DFT results

compound  method  remark  migration energy E_m [eV]  trap binding energy [eV]
H in Rh doped with 10 ppm Ir under +1 GPa at T = 135 °C  PBE  positive pressure is hydrostatic tension  0.472  -0.0124